Simulation summary

[ωB97M-V//ωB97X-D3(BJ)] the reactant complex of the gas-phase oxidative addition Mo(EtCp)2 + Si2H6 → Mo(EtCp)2(SiH3)2, triplet (remark: not checked against measurements): relative enthalpy at 298 K (vs. separated reactants) = -12.1 kJ/mol
[HSE] α-Al2O3 (R-3c), Cr on Al's site, charge +1, spin 1, about C1 symmetry, nucleus: O with 1 Cr at 1.85 Å and 3 Al at 1.89 to 2.03 Å, 1.85 Å from the atom with the most spin: principal component of A(¹⁷O) with the smallest absolute value = -3.74 MHz, ¹⁷O HFC principal value A_ii (second largest in magnitude) = 4.88 MHz, oxygen-17 hyperfine interaction tensor eigenvalue farthest from zero = 7.53 MHz, core-polarisation term of the isotropic ¹⁷O HFCC = -0.22 MHz
[r2SCAN+rVV10//rev-vdW-DF2] reaction Cu(hfac)(vtms)* → Cu(hfac)* + vtms* on Al-terminated θ-CuAl2(001) precovered with 5.5 C2H5 per nm², 1.83 nm² cell, hfac: hexafluoroacetylacetonate, vtms: vinyltrimethylsilane, SiC5H12 (remark: the same calculation in rev-vdW-DF2 missed its lab check on clean surfaces' barriers; the surface itself rearranges; it may split as it lands; no saddle was found on the path): energy barrier of the proposed pathway from the adsorbed reactant = 1.29 eV
[r2SCAN+rVV10] bare Al(111) surface, Si atom (in SiH3; bonded to 3 H, and to Al of the surface) of the adsorbed product of the step SiH4 → SiH3* + H*, adsorbed at a surface density of 0.91 × 10¹⁴ per cm² (remark: the product may have lower forms): smallest bonded Si–H distance = 1.49 Å, maximum Si–H bond length = 1.50 Å, d(Si–Al_surf) = 2.50 Å, vertical offset Δz from the highest non-H atom of the pre-adsorption surface = 2.7 Å
[rev-vdW-DF2] dissociation of SiH₂I₂* into SiH₂I* and I* on the Si-terminated C54 TiSi₂(111) surface precovered with 17.6 Ti atoms/nm², supercell area of 1.36 nm² (remark: this method missed its lab check on clean surfaces' barriers; no saddle, as the path falls straight to the products; a reactant or product has no intact minimum; further bonds break past the saddle): apparent activation energy along the proposed path, relative to the reactant in the gas phase = -1.02 eV
[HSE] β-trisilicon tetranitride, C substitutional on Si paired with a C substitutional on Si, total magnetic moment 1 μB for q = -1 and 0 μB for q = -2, metastable configuration at q = -1 (remark: one charge is never the lowest (negative U); such values missed their lab check): emission linewidth at 0 K for electron capture by the -1 charge state = 0.67 eV
[ωB97M-V/SMD//B3LYP-D4] first transition state in the aqueous cleavage of the W-N bond of WO2(OH)-NHWO2OH (a cluster model of the oxidised surface of a nitride of W) by F⁻, 3 further explicit waters, etchant at 1 mol/L, a path on which the metal first binds the new group; at this point: W-F forms and H transfer: Wiberg bond index of the W–N bond to the leaving group = 0.65, partial charge on the central W from IAO population analysis = 2.02 e, leaving-nitrogen IAO charge = -0.98 e, W-F Wiberg bond order (forming bond) = 0.07
[r2SCAN molecular dynamics] a-SiO₂ with 1.4 free OH/nm², one impact of a neutral 50 eV Ar atom, polar angle 75° from the surface normal, flight line 1.09 Å from O 0.7 Å down from the top and 0.87 Å from Si 1.7 Å down from the top, slab temperature 0 K, taken at the force maximum on the projectile (remark: one trajectory, not a mean; a learned potential made the glass): force F exerted on the projectile = 50.1 eV/Å, distance r from the incident particle to the nearest Si atom = 1.50 Å, projectile position along the inward surface normal, with the highest host atom as zero = 0.42 Å
[r²SCAN] amorphous In-Ga-Zn oxide (In:Ga:Zn = 2:1:3), Zn atom (bonded to 4 O; 3.79 Å from the defect) at an O vacancy holding one H (charge +1; as H on metal; the missing O was bonded to 1 In, 1 Ga and 2 Zn; nearest metals Zn at 1.8 Å, Zn at 1.9 Å, In at 2.2 Å, Ga at 2.3 Å and Zn at 3.4 Å) (remark: not checked against measurements; a learned potential made the glass; without the cell's charged background, about 0.2 eV higher per unit of positive charge; with the core hole its sign may differ): initial-state contribution to the Zn 1s binding energy shift from the average over Zn atoms in the defect-free film = 0.37 eV, initial-state contribution to the Zn 1s binding energy shift, referenced to the same atom with no defect present = 0.11 eV
[HSE06 ΔSCF on r2SCAN geometries] ordered Hf₀.₅Zr₀.₅O₂ (Pc, monoclinic), Ta substitutional on Hf paired with an Y substitutional on Hf, polar orthorhombic phase, Hf and Zr in alternate (001) planes, charge 0, atom: Ta with 7 O at 1.89 to 2.22 Å, part of the defect (remark: such values missed their lab check, which had only other elements; the frozen core may make Ta's shifts 10 to 20% too large): ΔE_B(Ta 4f) relative to Ta_Hf (q = +1) = -0.22 eV
[RPBE on r2SCAN geometries] IrAl (Pm-3m), Au on Ir's site (remark: not checked against measurements): solution energy of Au relative to bulk Au and bulk Ir = 2.07 eV
[ωB97M-V/C-PCM//B3LYP-D4] HF₂⁻-induced splitting of Si(OH)F₂-GeH₃ (SiGe model cluster) at its Si–Ge bond under aqueous conditions, 1 M etchant, 3 more waters treated explicitly, associative channel (remark: this method missed its lab check): G(TS1) − G(separated reactants) for Si–F formation at 25 °C = 14.7 kJ/mol, free energy of intermediate 1 (adduct) at 25 °C with respect to the separated reactants = -4.1 kJ/mol, ΔG(TS2) vs. separated reactants (Si–F formation, 4 H transfers, 25 °C) = 34.1 kJ/mol, ΔG(IM2) relative to isolated reactants (adduct, T = 25 °C) = -17.9 kJ/mol, ΔG(separated reactants → Si-Ge cleavage TS3) at 25 °C = 28.7 kJ/mol, ΔG(INT3) vs. separated reactants (bond broken, new group on the center, 25 °C) = 7.4 kJ/mol
[ωB97M-V//r2SCAN+rVV10] clean GaAs(110), reaction PH3(g) → PH2* + H* (dissociative adsorption; PH2 goes to the Ga atom and H to the P atom) at two bonded surface atoms (bare Ga and bare P), 1.35 nm² cell (remark: r2SCAN+rVV10 missed its lab check on barriers): activation energy with respect to the adsorbed reactant = 1.52 eV, saddle-point energy relative to the separated reactants = 0.73 eV, reverse barrier = 1.61 eV
[HSE06 on r2SCAN geometries] 3C polytype of SiC (F-43m) with manganese substituting for 3.12% of the carbon at a dopant density of 1.5×10²¹ cm⁻³, neutral dopant array, unrelaxed cell (undoped r2SCAN lattice), site symmetry m, SOC off (remark: not checked against measurements; another form is close in energy, and other methods may prefer it): calculated center energy of the second-lowest minority-spin in-gap band relative to E_v = 0.65 eV, calculated bottom of the second-lowest minority-spin impurity band in the gap above the valence band edge = 0.54 eV, calculated top of the second-lowest in-gap impurity band (minority spin) vs. VBM = 0.74 eV, occupation of the second minority-spin in-gap impurity band counted up from the lowest = 100 %, Mn weight of the second-lowest minority-spin in-gap impurity band = 50 %, projection of the second-lowest minority-spin in-gap impurity band onto the atoms adjacent to Mn = 16 %
[ωB97M-V//r2SCAN+rVV10] ZrCl₄/H₂S-precovered zinc-blende ZnS(110) (one H₂S per top Zn, 33% split into SH and H), coverage 0.82 per nm², reacted: its Zr on 2 S, 1 of its Cl on 1 Zn, H2S came loose from the slab, and in the surface 1 S-Zn and 1 S-H bonds opened and 1 S-H bond formed (remark: not checked against measurements; other products may be lower): adsorption energy of the reacted state relative to the gas-phase molecule (negative if exothermic) = -1.49 eV
[PBEsol ΔSCF on r2SCAN+rVV10 geometries] a-Ta₂O₅ with OH coverage of 4.7 nm⁻², Cl atom (in AlCl2; bonded to Al) of the adsorbed product of the step O-H* + AlCl3 → O-AlCl2* + HCl, adsorbed at a surface density of 0.79 × 10¹⁴ per cm² (remark: its lab check passed, but had no case like this; one small patch, and a learned potential made the glass; the surface is metastable, as it has a lower form; the product may have lower forms): Cl 2p3/2 binding energy (referenced to the vacuum level of the adsorbate-free surface, calibrated to one measured line) = 202.95 eV